| Formula | Symmetry | Theory | Result |
|---|---|---|---|
| Al1 C2 Hf4 Sn1 | P-6m2, No. 187 | DFT-r2SCAN | interband ε2 (3 eV) 13; interband ε2 (5 eV) 8.9 |
| Ag1 Ge1 Mg2 | P4/mmm, No. 123 | DFT-r2SCAN | interband ε2 (0.5 eV) 91; interband ε2 (0.75 eV) 46; interband ε2 (1 eV) 33; interband ε2 (1.25 eV) 44; interband ε2 (1.5 eV) 25; interband ε2 (2 eV) 9.0 |
| Sr3Cu4Ag2 | C2/m | DFT-r2SCAN | interband ε2 (3 eV) 6.5; interband ε2 (5 eV) 2.4 |
| ScHfRuIr | F-43m | DFT-r2SCAN | interband ε2 (3 eV) 11; interband ε2 (5 eV) 16 |
| Sc3Ge2 | P4/mbm | DFT-r2SCAN | interband ε2 (0.5 eV) 28; interband ε2 (0.75 eV) 27; interband ε2 (1 eV) 24; interband ε2 (1.25 eV) 20; interband ε2 (1.5 eV) 13; interband ε2 (2 eV) 18 |
| MoRhPt6 | C2/m | DFT-r2SCAN | interband ε2 (3 eV) 19; interband ε2 (5 eV) 5.5 |
| In5 Ir2 Y4 | P2/m, No. 10 | DFT-r2SCAN | interband ε2 (0.5 eV) 94; interband ε2 (0.75 eV) 57; interband ε2 (1 eV) 40; interband ε2 (1.25 eV) 29; interband ε2 (1.5 eV) 22; interband ε2 (2 eV) 15 |
| CaRhSi2 | Cmcm | DFT-r2SCAN | interband ε2 (3 eV) 9.0; interband ε2 (5 eV) 6.2 |
| Zn22 Zr1 | Fd-3m, No. 227 | DFT-r2SCAN | interband ε2 (0.5 eV) 107; interband ε2 (0.75 eV) 67; interband ε2 (1 eV) 63; interband ε2 (1.25 eV) 63; interband ε2 (1.5 eV) 60; interband ε2 (2 eV) 43 |
| Ir2 Nb1 Te6 | C2/m, No. 12 | r2SCAN+rVV10 | interband ε2 (0.5 eV) 45; interband ε2 (0.75 eV) 28; interband ε2 (1 eV) 20; interband ε2 (1.25 eV) 17; interband ε2 (1.5 eV) 16; interband ε2 (2 eV) 15 |
| Al3 Ca2 Ir1 | P6_3/mmc, No. 194 | DFT-r2SCAN | interband ε2 (0.5 eV) 46; interband ε2 (0.75 eV) 24; interband ε2 (1 eV) 20; interband ε2 (1.25 eV) 21; interband ε2 (1.5 eV) 20; interband ε2 (2 eV) 21 |
| N8 Sc3 Ti1 Zr3 | R-3m, No. 166 | DFT-r2SCAN | interband ε2 (0.5 eV) 1.2; interband ε2 (0.75 eV) 0.32; interband ε2 (1 eV) 0.13; interband ε2 (1.25 eV) 0.84; interband ε2 (1.5 eV) 1.4; interband ε2 (2 eV) 0.72 |
| Ga5 Mg1 Ni2 | Immm, No. 71 | DFT-r2SCAN | interband ε2 (3 eV) 20; interband ε2 (5 eV) 7.5 |
| Al4 Ga1 Ir1 Sc1 | P4/mmm, No. 123 | DFT-r2SCAN | interband ε2 (3 eV) 13; interband ε2 (5 eV) 11 |
| Fe5 W1 | P4/mmm, No. 123 | DFT-r2SCAN | interband ε2 (3 eV) 20; interband ε2 (5 eV) 8.7 |
| B1 Ca2 Pd6 | Fm-3m, No. 225 | DFT-r2SCAN | interband ε2 (0.5 eV) 17; interband ε2 (0.75 eV) 4.7; interband ε2 (1 eV) 13; interband ε2 (1.25 eV) 31; interband ε2 (1.5 eV) 34; interband ε2 (2 eV) 18 |
| Pd4 Rh1 Y5 | P4/mmm, No. 123 | DFT-r2SCAN | interband ε2 (3 eV) 6.0; interband ε2 (5 eV) 9.7 |
| Au1 Ge4 Ir3 Y2 | P-4m2, No. 115 | DFT-r2SCAN | interband ε2 (3 eV) 9.6; interband ε2 (5 eV) 8.1 |
| Pt2ZrSi | Cmcm | DFT-r2SCAN | interband ε2 (0.5 eV) 18; interband ε2 (0.75 eV) 15; interband ε2 (1 eV) 14; interband ε2 (1.25 eV) 14; interband ε2 (1.5 eV) 16; interband ε2 (2 eV) 24 |
| PaAs2 | P4/nmm | DFT-r2SCAN | interband ε2 (3 eV) 15; interband ε2 (5 eV) 10 |
| Au2 In1 Tm2 | P4/mbm, No. 127 | DFT-r2SCAN | interband ε2 (3 eV) 12; interband ε2 (5 eV) 5.1 |
| La2InTe | Pmmm | r2SCAN+rVV10 | interband ε2 (3 eV) 6.3; interband ε2 (5 eV) 6.5 |
| In1 Mg5 Sc2 | Amm2, No. 38 | DFT-r2SCAN | interband ε2 (3 eV) 11; interband ε2 (5 eV) 4.9 |
| V4AuGeC2 | P-6m2 | DFT-r2SCAN | interband ε2 (3 eV) 11; interband ε2 (5 eV) 15 |